We ran rMS-RPBEl on MoNi3Ge2Si2 (Amm2) (remark: doubtful: it includes the strain energy of another functional's geometry) and found that its formation enthalpy is -0.2 eV atom⁻¹. When Y4SeS3 (Cmmm) is calculated with optPBE-vdW (remark: doubtful: it includes the strain energy of another functional's geometry), the formation enthalpy is -2.1 eV atom⁻¹. We ran LAK on Ni2CuSn (F-43m) (remark: doubtful: it includes the strain energy of another functional's geometry) and found that its formation enthalpy is 0.1 eV atom⁻¹. We ran RPA@r2SCAN on Zr2WMo (P4mm) and found that its formation enthalpy is 0.1 eV atom⁻¹.